Mn4ZnGaC2 [P-6m2], neutral C vacancy, 32-atom cell
functional: HSE06 hybrid DFT
average DOS within approximately ±0.4 eV of the Fermi level: 0.274 states/eV per atom
spin polarisation of the electronic states near the Fermi level: -13.89 %
net spin magnetisation per cell: 46.98 μ_B
maximum spin magnetic moment on a single atom: 3.368 μ_B

1T-PtSe2, substitutional Mg on the Pt site (Mg_Pt), 16.7% Mg
functional: HSE06+D3(BJ)
average DOS within approximately ±0.4 eV of the Fermi level: 0.203 states/eV per atom

intermetallic SrCa2Pt8Pd [C2/m, No. 12], neutral Pd antisite on the Pt site (Pd_Pt) (7-fold site), 36-atom cell
functional: HSE06 hybrid DFT
average DOS within approximately ±0.4 eV of the Fermi level: 0.470 states/eV per atom

intermetallic La2CuGa4Al3 [C222, No. 21], substitutional Sn on the Ga site (Sn_Ga) (site 2 of 3), 1 in 12
functional: r2SCAN meta-GGA
average DOS within approximately ±0.4 eV of the Fermi level: 0.301 states/eV per atom

LaPt6Ge3Si [P-6m2, No. 187], neutral missing Pt atom (v_Pt) (4-fold site), 33-atom cell
functional: TM
average DOS within approximately ±0.4 eV of the Fermi level: 0.403 states/eV per atom

Sc3FeAg2 [Cmmm]
functional: DFT (PBEsol)
average DOS within approximately ±0.4 eV of the Fermi level: 0.776 states/eV per atom

ruthenium iron iridium silicide RuFeIrSi [F-43m, No. 216]
functional: WC
average DOS within approximately ±0.4 eV of the Fermi level: 0.777 states/eV per atom
spin polarisation of the electronic states near the Fermi level: -46.45 %
maximum spin magnetic moment on a single atom: 2.976 μ_B

intermetallic AgZn5 [P-62m, No. 189]
functional: DFT (PBEsol)
average DOS within approximately ±0.4 eV of the Fermi level: 0.192 states/eV per atom

strontium tantalum niobium oxide SrTa2Nb2O6 [P4/mmm, No. 123]
functional: DFT (PBEsol)
average DOS within approximately ±0.4 eV of the Fermi level: 0.256 states/eV per atom

MnPd5S [P4/mmm]
functional: BLYP
average DOS within approximately ±0.4 eV of the Fermi level: 0.466 states/eV per atom
spin polarisation of the electronic states near the Fermi level: 12.51 %
maximum spin magnetic moment on a single atom: 4.036 μ_B

intermetallic TaRuNiCu [Pmmm, No. 47], substitutional Pd on the Cu site (Pd_Cu), 1 in 8
functional: r2SCAN meta-GGA
average DOS within approximately ±0.4 eV of the Fermi level: 0.288 states/eV per atom

Y2Mg3SiGe [P-1, No. 2]
functional: r2SCAN-L
average DOS within approximately ±0.4 eV of the Fermi level: 0.482 states/eV per atom

LaAu5 [P6/mmm]
functional: r2SCAN+SOC
average DOS within approximately ±0.4 eV of the Fermi level: 0.510 states/eV per atom

intermetallic ScCoSn4 [Fmmm, No. 69]
functional: HSE12s
average DOS within approximately ±0.4 eV of the Fermi level: 0.369 states/eV per atom

hafnium titanium carbide Hf2TiC3 [P-3m1, No. 164]
functional: r2SCAN meta-GGA
average DOS within approximately ±0.4 eV of the Fermi level: 0.139 states/eV per atom

zirconium titanium vanadium nitride ZrTi4VN6 [P1, No. 1]
functional: r2SCAN+D3(BJ)-ATM
average DOS within approximately ±0.4 eV of the Fermi level: 0.432 states/eV per atom